Simulation summary

When a sheet of B2NSb is calculated with PBE0@PBE, the computed VBM–CBM gap is 1.5 eV.